First-principles data

* CdSn2As2 in R-3m, +4.5% shear strain between [11-20] and [1-100]: r2SCAN meta-GGA D(E) averaged from about 0.2 eV below to about 0.2 eV above E$_F$ 0.261 states/eV per atom, strain energy 4.496 meV/atom, shearing stress 1.384 GPa
* Mg4CuGa in I422: DFT-LDA D(E) averaged from about 0.2 eV below to about 0.2 eV above E$_F$ 0.388 states/eV per atom
* Cd3PBrI2 in Pm, +1.5% uniaxial strain along [010]: DSH calculated E$_g$^dir 2.903 eV
* H$_3$S$_2$ in P1: rVV10 softest optical mode frequency at q = 0 (negative if unstable) 48.24 cm-1
* SnIn$_4$Se$_7$ in P$\bar{3}$m1: r2SCAN meta-GGA (remark: doubtful: it includes the strain energy of another functional's geometry) E$_{form}$ -0.61 eV/atom
* InGaSSe2 in Cc: DFT (PBEsol) softest optical mode frequency at q = 0 (negative if unstable) 39.47 cm-1, mean electronic dielectric constant ε$_∞$ 5.687, zero-frequency electronic refractive index (directional average) 2.385
* WTaS3Se in P3m1: rVV10 E$_{form}$ -0.77 eV/atom
* Ga$_3$AlPAs$_3$ in Pmm2, +1.5% biaxial strain in the (001) plane: r2SCAN meta-GGA (remark: without LO-TO splitting) maximum zone-center phonon frequency (no LO-TO splitting) 408 cm-1
* monoclinic copper germanium sulphide in Cc, -1.5% biaxial strain in the (001) plane: PET-OMat-S (machine-learned potential) average volume per atom 18.4 A^3/atom
* CdHgZn$_2$S$_4$ in R3m: DFT-LDA calculated E$_g$^dir 0.592 eV
* CsNa2BiBr6 in R3: r2SCAN+D4 softest optical mode frequency at q = 0 (negative if unstable) 29.94 cm-1, mean electronic dielectric constant ε$_∞$ 3.271, zero-frequency electronic refractive index (directional average) 1.809, birefringence Δn (n$_e$ − n$_o$) -0.018
* InGa$_2$As$_3$ in Pmm2: WC (remark: doubtful: it includes the strain energy of another functional's geometry) E$_{form}$ -0.26 eV/atom